DFT results

At the r2SCAN+D3(BJ)-ATM level, the (010) surface of MgLa2PtO6 (magnesium lanthanum platinum oxide) [P21/c] (d_slab = 11.3 Å) shows an EA of 4.55 eV. According to HSE06, the (100) surface of Ba4SbBiO [I4mm] (10.4 Å film) has an EA of 1.74 eV. According to LDA, a neutral Zr-on-Sn antisite in a sheet of ZrTiSnS6 (36-atom cell) has an EA of 6.09 eV. At the r²SCAN level, the (11-20) surface of CuIrS2 (copper iridium sulfide) [R-3m] (d_slab = 10.7 Å) shows an EA of 4.91 eV.